Simulation summary

We ran DFT (PBE) on InFeO3 (space group R3c) (spins alternating (0001) planes) and found that its net moment is 0.00 μB per atom.
We ran DFT-LDA on a freestanding sheet of VTi2S4Se2 (on the lattice of Hf2VS4Se2) and found that its net moment is 0.12 μB per atom.
When Sr2YCr3O8 (space group P4/mmm) is calculated with r2SCAN meta-GGA, the net moment is 0.00 μB per atom.
We ran DFT (PBE) on Fe3PdN (space group Pm-3m) and found that its net moment is 1.66 μB per atom.